Calculated properties

Sr2ZnNBi (P21/m), (010)-oriented surface, slab thickness = 8.4 Å / HISS / theoretical band gap: 1.26 eV